First-principles data

Co6GeSi (space group No. 123), Rh as a dilute alloying solute | r2SCAN | change of volume by one atom of Rh 5.1 Å³